## Sr8Sb4OF2 [#139]
DD-RSH-CAM with spin-orbit coupling results
calculated energy gap: 1.6 eV